DFT results

* MgCd2ZnTe4 (I-4): GGA-PBE lattice constant a 6.485 Å, unit-cell edge length c 12.97 Å